Simulation summary

rhombohedral Mg₂HfTiO₆ [R3, no. 146]
functional: PBEsol
volume: 10.7 Å³ per atom

Al2B2N2SbAs [Cm]
functional: MS0
volume: 13.4 Å³ per atom

tetragonal Zr₅Ru₃ [P4/mmm, no. 123]
functional: LDA
volume: 17.7 Å³ per atom

orthorhombic CdMg₄S₂Se₃ [Imm2, no. 44]
functional: PET-MAD-S 1.6 (machine-learned potential)
volume: 25.3 Å³ per atom

orthorhombic AgSnSb₂ [Cmmm, no. 65]
functional: PET-MAD-S 1.6 (machine-learned potential)
volume: 26.2 Å³ per atom

tetragonal Zr₂TiNi [P4/mmm, no. 123]
functional: PET-OMat-S (machine-learned potential)
volume: 18.2 Å³ per atom

MoCl6 [P-31m]
functional: LDA
volume: 21.7 Å³ per atom

tetragonal BeNa₂SiSe₄ [I4̄, no. 82]
functional: r2SCAN
volume: 23.5 Å³ per atom

orthorhombic Cr₂Mn [Cmcm, no. 63], +0.8% biaxial strain parallel to (010)
functional: MEAM (force field)
volume: 12.3 Å³ per atom

orthorhombic Al₃NPAs [Imm2, no. 44], +1% uniaxial strain parallel to [010]
functional: PET-OMat-S (machine-learned potential)
volume: 17.5 Å³ per atom

orthorhombic CsAuMnTe₂ [Cmme, no. 67]
functional: HSE06
remark: not the ground state
volume: 36.5 Å³ per atom

monoclinic Ru₂CuAl₃ [P2/m, no. 10]
functional: MACE-MPA-0 (machine-learned potential)
volume: 13.4 Å³ per atom

orthorhombic YAgGa₂Al [F222, no. 22]
functional: vdW-DF3-opt2
volume: 18.8 Å³ per atom

Sr4GeTeI2 [P2/m], +3% uniaxial strain along [100]
functional: PET-OMAD-S (machine-learned potential)
volume: 37.6 Å³ per atom

Sn8S3Se4Te [R3m]
functional: PET-MAD-S 1.6 (machine-learned potential)
volume: 27.6 Å³ per atom

triclinic Sn₃PtS₄Se₂Te₂ [P1, no. 1]
functional: HSE06+D3(BJ)
volume: 23.3 Å³ per atom